At the HSE06 hybrid DFT level, a boron atom occupying a carbon lattice site ($\mathrm{B_{C}}$) (next to 3 Hf and 3 Zr) in Zr$_{2}$Hf$_{2}$C$_{3}$ [P-1, #2] (1 of 12 replaced) shows a density of states N(E) averaged over approximately E$_{F}$ ± 0.4 eV of 0.260 states/eV per atom.

According to r2SCAN meta-GGA, the (001) surface plane of Pd$_{4}$LaGe$_{2}$ [P4$_{2}$/mnm, #136] (9.8 Å thin film) has a mean nearest-neighbour distance of 2.585 angstrom, a slab thickness between the outermost nuclei of 8.140 angstrom and a separation of the closest pair of atoms of 2.465 angstrom.

At the HSE06 hybrid DFT level, HgAg$_{2}$GeSe$_{2}$Te$_{2}$ [C2, #5] shows a computed widest DOS gap near the Fermi level E$_{F}$ of 0.442 eV and a computed highest occupied to lowest unoccupied eigenvalue gap of 0.442 eV.

According to r2SCAN+rVV10, a freestanding sheet of calcium iodide [R-3m, #166] (2 layers thick) has an ionization potential of 7.06 eV.

According to r2SCAN meta-GGA, the (010) surface plane of SnKH [P2$_{1}$/m, #11] (9.2 Å thin film) has a slab thickness between the outermost nuclei of 7.262 angstrom and a separation of the closest pair of atoms of 1.805 angstrom.

According to HSE06 hybrid DFT, the (10-10) surface plane of SnPd$_{2}$Sc [P6$_{3}$/mmc, #194] (11.6 Å thin film) (remark: doubtful) has a density of states N(E) averaged over approximately E$_{F}$ ± 0.2 eV of 0.379 states/eV per atom.

According to HSEsol, the (001) surface plane of Hg$_{2}$CdSeO$_{6}$ [P-1, #2] (13.9 Å thin film) has a computed band-gap energy of 2.73 eV.

According to HSE06 hybrid DFT, Sc3PdSn2 [P4/mmm] has a density of states N(E) averaged over approximately E$_{F}$ ± 0.4 eV of 0.568 states/eV per atom.

At the MS-B86bl level, the (100) surface plane of Au$_{4}$Ti [I4/m, #87] (6.5 Å thin film) (remark: doubtful: it includes the strain energy of another functional's geometry) shows a surface energy per unit area of 1.69 J/m².

At the BLYP level, a tungsten atom occupying a tin lattice site ($\mathrm{W_{Sn}}$) in Cu3Au-type SnNi$_{3}$ (1 of 8 replaced) (remark: doubtful: it includes the strain energy of another functional's geometry) shows a substitution energy of -0.31 eV.

According to r2SCAN+D3(BJ), Sb substituting for Te (next to 2 Ti and 1 Zr) in ZrTiSe3Te [Pm] (1 in 4) has a cell parameter a of 6.397 angstrom, a length of lattice vector b of 3.695 angstrom, a unit cell dimension c of 12.59 angstrom, a doped-site bond distance d$_{avg}$, averaged over the 3 nearest neighbours of 2.900 angstrom and a relative change in volume per atom of -0.788 %.

At the DFT (PBEsol) level, a neutral silicon-on-aluminum antisite defect ($\mathrm{Si_{Al}}$) (3-fold site) in Al$_{2}$Hf$_{2}$Si$_{2}$C$_{5}$ [R3m, #160] (44-atom supercell) shows a density of states N(E) averaged over approximately E$_{F}$ ± 0.4 eV of 0.189 states/eV per atom.

At the r2SCAN meta-GGA level, PtFeO$_{3}$ [Cmmm, #65] shows a calculated density of 9.120 g/cc, a mean nearest-neighbour distance of 1.951 angstrom, a cell parameter a of 6.903 angstrom, a length of lattice vector b of 9.913 angstrom, a unit cell dimension c of 3.182 angstrom and a mean separation ⟨d⟩ between iron and its 4 closest neighbors of 1.988 angstrom.

At the DFT (PBEsol) level, a freestanding sheet of TiTa$_{2}$HfSe$_{8}$ shows an electron work function of 5.06 eV.

At the HSE06@PBE level, the (001) surface plane of HfY$_{2}$O$_{5}$ [Cmcm, #63] (5.4 Å thin film) shows a computed smallest direct gap of 4.172 eV.

According to r2SCAN meta-GGA, a neutral indium monovacancy ($\mathrm{V_{In}}$) (next to 3 P and 1 Sb) in Al$_{3}$In$_{3}$P$_{4}$Sb$_{2}$ [P1, #1] (48-atom supercell) has an average displacement of first-nearest-neighbor atoms away from the defect site of -0.654 angstrom and a maximum host-atom displacement Δr$_{max}$ of 2.412 angstrom.

At the r2SCAN meta-GGA level, the (110) surface plane of AlRuMnTi [F-43m, #216] (8.4 Å thin film) (remark: doubtful) shows an electron work function of 4.63 eV.

At the PET-OMAD-S (machine-learned potential) level, Cu$_{3}$Ti$_{4}$ [P6/mmm, #191] shows a VRH shear modulus G of 54.47 GPa, a Young's modulus (Voigt–Reuss–Hill average) of 142.4 GPa, an elastic stiffness c11 of 206.0 GPa, an elastic stiffness c12 of 86.24 GPa, an elastic stiffness c13 of 83.85 GPa and an elastic stiffness c33 of 186.2 GPa.

At the HSE06 hybrid DFT level, InAuCo [P3m1, #156] shows a computed band-gap energy of 0.00 eV.

According to r2SCAN meta-GGA, ScRbCs$_{2}$F$_{6}$ [Fm-3m, #225] (remark: doubtful: the cell and its end members may not have kept one structure) has an E$_{mix}$ (ref. Cs$_{3}$ScF$_{6}$ and Rb$_{3}$ScF$_{6}$, both Fm-3m) of -40.40 meV atom⁻¹.

According to r2SCAN meta-GGA, the (001) surface plane of IrTaSi [Pnma, #62] (7.3 Å thin film) has a density of states N(E) averaged over approximately E$_{F}$ ± 0.2 eV of 0.577 states/eV per atom.

According to r2SCAN meta-GGA, a neutral aluminum-on-niobium antisite defect ($\mathrm{Al_{Nb}}$) (site 4 of 5) in Al$_{3}$Nb$_{12}$Ti [Pmmm, #47] (32-atom supercell) has an average displacement of first-nearest-neighbor atoms away from the defect site of 0.021 angstrom and a maximum host-atom displacement Δr$_{max}$ of 0.088 angstrom.

At the PET-OMat-S+D3(BJ) (machine-learned potential) level, a selenium atom occupying a tellurium lattice site ($\mathrm{Se_{Te}}$) in Cu$_{3}$TeS$_{3}$F [R3m, #160] (1 of 4 replaced) shows a substitution energy of 0.29 eV.

At the r2SCAN+SOC level, Ga$_{2}$CuAuAg [Fmm2, #42] (remark: doubtful: it includes the strain energy of another functional's geometry) shows an E$_{mix}$ (ref. Ag$_{2}$CuGa$_{2}$ and Au$_{2}$CuGa$_{2}$, both I4mm) of -14.92 meV atom⁻¹.

According to r2SCAN+SOC, the (11-20) surface of YHfP2 [R-3m] (3.8 Å film) has an electron work function of 3.31 eV.

According to HSE06 hybrid DFT, HgZn$_{3}$S$_{3}$Te [Amm2, #38] has a cell parameter a of 4.047 angstrom, a length of lattice vector b of 8.108 angstrom, a unit cell dimension c of 11.47 angstrom, a calculated density of 5.477 g/cc, a mean nearest-neighbour distance of 2.406 angstrom and a mean separation ⟨d⟩ between tellurium and its 4 closest neighbors of 2.611 angstrom.

At the r2SCAN meta-GGA level, a boron atom occupying an oxygen lattice site ($\mathrm{B_{O}}$) (site 1 of 2) in Ni$_{4}$CaO$_{8}$ [R-3m, #166] (1 of 16 replaced) (remark: doubtful) shows a substitution energy of 0.91 eV.

According to r2SCAN meta-GGA, an iron atom occupying a cobalt lattice site ($\mathrm{Fe_{Co}}$) in Heusler Co$_{2}$MnGe (1 of 16 replaced) has a density of states N(E) averaged over approximately E$_{F}$ ± 0.4 eV of 0.405 states/eV per atom, a spin polarization P close to the Fermi level of 60.98 %, a total magnetization of the cell of 39.18 μ_B and a largest local magnetic moment (spin contribution) of 3.258 μ_B.

According to evGW0@PBEsol, Mg2Al2Se5 [P-3m1] has a computed smallest direct gap of 2.745 eV.

According to HSE06 hybrid DFT, In substituting for Ag in UAgCu4 [F-43m] (25% In) (remark: not the ground state) has a density of states N(E) averaged over approximately E$_{F}$ ± 0.4 eV of 0.422 states/eV per atom, a spin polarization P close to the Fermi level of 8.97 %, a total magnetization of the cell of 12.43 μ_B and a largest local magnetic moment (spin contribution) of 2.611 μ_B.

At the optB88-vdW level, a freestanding sheet of TiZr$_{2}$S$_{4}$Se$_{2}$ [Cm, #8] (number of layers: 1) shows a hole conductivity effective mass (directional harmonic mean) of 0.282 m_0.

At the HSE06 hybrid DFT level, the (010) surface plane of SnSi$_{3}$ [Imm2, #44] (slab thickness 13.2 Å, H-passivated) shows an ionization potential of 4.61 eV.